Compound & Symmetry & Case & Theory & Remark & Result & expt. \\
\hline
TaZnSi$_2$ & P4/mmm & - & MS1 & - & density of states within about 0.2 eV of the Fermi energy 0.628 states/eV per atom & - \\
SnPtS$_2$Te$_2$ & P2/m & -3.6% uniaxial strain along [100], other dimensions held & LDA & doubtful: it relaxed to a cell whose proportions differ from the given one's by over 8% & density of states within about 0.2 eV of the Fermi energy 0.348 states/eV per atom; elastic strain energy 4.347 meV per atom; uniaxial stress σ (positive in tension) -1.563 GPa & - \\
GeSc$_2$Se$_4$ & R3m & - & vdW-DF3-opt2 & - & density of states within about 0.2 eV of the Fermi energy 0.157 states/eV per atom & - \\
MnSn$_2$ & P4/mmm & - & v2-sregTM & not the ground state & density of states within about 0.2 eV of the Fermi energy 0.678 states/eV per atom; mean Fermi speed 5.519 10⁵ m/s; spin polarization around the Fermi energy -32.34 %; highest spin moment of any atom 3.528 μB & MnSn2 (I4/mcm): ordered moment 2.33 μB (for Mn) \\
Mg$_2$Sc$_2$Zr & I4/mmm & - & PBEsol & - & density of states within about 0.2 eV of the Fermi energy 0.943 states/eV per atom; G$_H$ 34.16 GPa; modulus of elasticity (Hill average) 84.89 GPa; elastic stiffness c11 108.1 GPa; elastic stiffness c12 16.15 GPa; elastic stiffness c13 42.34 GPa & - \\
In3GaN2SbP & Cm & - & LDA & - & density of states within about 0.2 eV of the Fermi energy 0.123 states/eV per atom & - \\
YZr2N3 & I4/mmm & -0.5% biaxial strain in the (001) plane & r²SCAN+SOC & - & density of states within about 0.2 eV of the Fermi energy 0.256 states/eV per atom; elastic strain energy 1.088 meV per atom; ⟨σ$_∥$⟩ (tension positive) -2.726 GPa & - \\
ZrAgGa$_2$ & P4/mmm & +1.5% biaxial strain in the (001) plane & MS2 & - & density of states within about 0.2 eV of the Fermi energy 0.349 states/eV per atom; mean Fermi speed 6.471 10⁵ m/s & - \\
Hf$_2$TiN & P6$_3$/mmc & - & r²SCAN+rVV10 & - & density of states within about 0.2 eV of the Fermi energy 0.777 states/eV per atom & - \\
Mg$_3$La & Pm$\bar{3}$m & - & HSE06 & - & density of states within about 0.2 eV of the Fermi energy 0.970 states/eV per atom; mean Fermi speed 3.803 10⁵ m/s & - \\
VMnFeSn & F$\bar{4}$3m & on the lattice of TaMnFeSn & AM05 & - & density of states within about 0.2 eV of the Fermi energy 0.344 states/eV per atom; mean Fermi speed 1.812 10⁵ m/s; highest spin moment of any atom 0.001 μB & - \\
WAs$_2$ & C2/m & +3% uniaxial strain along [010] & MS2 & - & density of states within about 0.2 eV of the Fermi energy 0.425 states/eV per atom & - \\